First-principles data

formula; space group; case; functional; work function Φ [eV]
Mg4IrPdIn2; P-6m2; (11-20) surface, 4.6 Å film; r2SCAN; 3.75